Simulation summary

Crystal & Space group & System & Theory & Remark & Result \\
\hline
alpha-quartz SiO2 & P3221 & C-O pair (C_Si–O_i), charge state -1, total spin 1/2, approximate point group C1 & DD-PBE0 on HSE06 geometries & this charge is never the stable one & net spin on all the C atoms 0.00 electrons; net spin on all the O atoms 1.02 electrons; net spin on all the Si atoms -0.02 electrons \\
amorphous InGaZnO4 & - & O atom (neighbours Ga at 1.87 Å (which has 4 O), In at 2.07 Å (5 O), In at 2.13 Å (4 O); 3.26 Å from the defect) at an O vacancy (charge 0; the missing O was bonded to 2 In and 1 Ga; nearest metals In at 1.9 Å, In at 1.9 Å, Ga at 3.0 Å, In at 3.1 Å and Ga at 3.5 Å) & HSE06 ΔSCF on r2SCAN geometries & not checked against measurements; a learned potential made the glass & core-level O 1s binding-energy shift (relative to its element's mean in the defect-free film) -0.46 eV \\